DFT results

α-cristobalite SiO2(101) with 4.9 single silanols per nm², band of the Si-O stretch of O bonded to B and Si (mixed with the B-O stretch of OH bonded to B and Hf; one mode per cell) at the reacting site after the step B-O-H* + HfCl4 → B-O-HfCl3* + HCl (earlier: BCl3 binds at O-H and loses Cl as HCl, then H2O replaces the grafted group's Cl with OH, releasing HCl (twice)), 1.6 nm² cell / PBEsol (remark: the product may have lower forms) / mean length of the stretching bonds 1.627 Å